Crystal	Space group	Method	Result
Ti2ScN3	Immm	r2SCAN	mean Bader charge (Sc) 1.79 e; mean Bader charge (Ti) 1.87 e; mean Bader charge (N) -1.84 e
Hf2ZrPt	P4/mmm	r2SCAN	mean Bader charge (Hf) 0.73 e; mean Bader charge (Zr) 0.46 e; mean Bader charge (Pt) -1.92 e
La10US16	P-4	r2SCAN	mean Bader charge (La) 1.88 e; mean Bader charge (U) 1.93 e; mean Bader charge (S) -1.29 e
Bi2Rb3Br9	P21/c	r2SCAN+rVV10	mean Bader charge (Rb) 0.86 e; mean Bader charge (Bi) 1.49 e; mean Bader charge (Br) -0.62 e
IrMn8Nb3	P3m1	r2SCAN	mean Bader charge (Nb) 0.76 e; mean Bader charge (Mn) -0.10 e; mean Bader charge (Ir) -1.46 e
C6H8CaO7	C2/m	r2SCAN+rVV10	mean Bader charge (Ca) 1.66 e; mean Bader charge (H) 0.48 e; mean Bader charge (C) 0.54 e; mean Bader charge (O) -1.25 e
CoHf2B2	Cmmm	r2SCAN	mean Bader charge (Hf) 1.61 e; mean Bader charge (Co) -0.92 e; mean Bader charge (B) -1.15 e
MoV2S6	C2/m	r2SCAN+rVV10	mean Bader charge (V) 1.56 e; mean Bader charge (Mo) 1.31 e; mean Bader charge (S) -0.74 e
PdLa2CaO6	P21/c	r2SCAN	mean Bader charge (Ca) 1.53 e; mean Bader charge (La) 2.15 e; mean Bader charge (Pd) 1.48 e; mean Bader charge (O) -1.22 e
RbAuI2Br2	P21/c	r2SCAN+rVV10	mean Bader charge (Rb) 0.86 e; mean Bader charge (Au) 0.31 e; mean Bader charge (I) -0.20 e; mean Bader charge (Br) -0.39 e
GeAs3	R-3m	r2SCAN+rVV10	mean Bader charge (Ge) 0.37 e; mean Bader charge (As) -0.12 e
SrCdS2O8	P-3	r2SCAN	mean Bader charge (Sr) 1.73 e; mean Bader charge (Cd) 1.51 e; mean Bader charge (S) 4.08 e; mean Bader charge (O) -1.43 e
Ga3Zn4RhSr2	P-4m2	r2SCAN	mean Bader charge (Sr) 1.37 e; mean Bader charge (Rh) -0.81 e; mean Bader charge (Zn) -0.18 e; mean Bader charge (Ga) -0.41 e
Ni4RhCu3	P2/c	r2SCAN	mean Bader charge (Ni) 0.04 e; mean Bader charge (Rh) -0.37 e; mean Bader charge (Cu) 0.07 e
Ca2NiCu3	P63/mmc	r2SCAN	mean Bader charge (Ca) 1.27 e; mean Bader charge (Ni) -0.75 e; mean Bader charge (Cu) -0.60 e
Sc2AcK3Te6	C2/m	r2SCAN+rVV10	mean Bader charge (K) 0.79 e; mean Bader charge (Sc) 1.73 e; mean Bader charge (Ac) 1.90 e; mean Bader charge (Te) -1.29 e
Ti5IrPt4	P4/mmm	r2SCAN	mean Bader charge (Ti) 1.43 e; mean Bader charge (Ir) -1.56 e; mean Bader charge (Pt) -1.40 e
Rh5ScY2Si2	P4/mbm	r2SCAN	mean Bader charge (Y) 1.74 e; mean Bader charge (Sc) 1.60 e; mean Bader charge (Rh) -1.25 e; mean Bader charge (Si) 0.58 e
CoTaB	P21/m	r2SCAN	mean Bader charge (Ta) 1.46 e; mean Bader charge (Co) -0.31 e; mean Bader charge (B) -1.15 e
Ir2CdS4	Fd-3m	r2SCAN	mean Bader charge (Cd) 0.88 e; mean Bader charge (Ir) 0.61 e; mean Bader charge (S) -0.53 e
RhFe2	P-3m1	r2SCAN	mean Bader charge (Fe) 0.39 e; mean Bader charge (Rh) -0.78 e
Ba2MnAu3Sb4	P-4m2	r2SCAN+rVV10	mean Bader charge (Ba) 1.33 e; mean Bader charge (Mn) 0.67 e; mean Bader charge (Au) -0.78 e; mean Bader charge (Sb) -0.25 e
C4H4N4O2	P21/c	r2SCAN+rVV10	mean Bader charge (C) 0.82 e; mean Bader charge (H) 0.33 e; mean Bader charge (O) -0.51 e; mean Bader charge (N) -0.89 e
YP3O9	Cc	r2SCAN	mean Bader charge (Y) 2.41 e; mean Bader charge (P) 3.90 e; mean Bader charge (O) -1.57 e
SnYKBr6	P-31c	r2SCAN+rVV10	mean Bader charge (K) 0.86 e; mean Bader charge (Y) 2.09 e; mean Bader charge (Sn) 1.22 e; mean Bader charge (Br) -0.70 e
Pt3FeLa2Ge4	P-4m2	r2SCAN	mean Bader charge (La) 1.64 e; mean Bader charge (Fe) 0.29 e; mean Bader charge (Pt) -1.25 e; mean Bader charge (Ge) 0.05 e
Cu2EuSi2	I4/mmm	r2SCAN	mean Bader charge (Eu) 1.36 e; mean Bader charge (Cu) -0.27 e; mean Bader charge (Si) -0.41 e
Rh4ZrHf2Mg	R-3m	r2SCAN	mean Bader charge (Mg) 1.58 e; mean Bader charge (Hf) 1.65 e; mean Bader charge (Zr) 1.68 e; mean Bader charge (Rh) -1.64 e
InNa2O2F	Pmmn	r2SCAN	mean Bader charge (Na) 0.88 e; mean Bader charge (In) 1.87 e; mean Bader charge (O) -1.37 e; mean Bader charge (F) -0.89 e
TiMnSb2O8	Cmmm	r2SCAN+U	mean Bader charge (Mn) 1.61 e; mean Bader charge (Ti) 2.43 e; mean Bader charge (Sb) 3.07 e; mean Bader charge (O) -1.27 e
Pt6Ni5V	Cmmm	r2SCAN	mean Bader charge (V) 1.42 e; mean Bader charge (Ni) 0.35 e; mean Bader charge (Pt) -0.53 e
MnSb4S7	C2/m	r2SCAN+rVV10	mean Bader charge (Mn) 1.28 e; mean Bader charge (Sb) 1.30 e; mean Bader charge (S) -0.92 e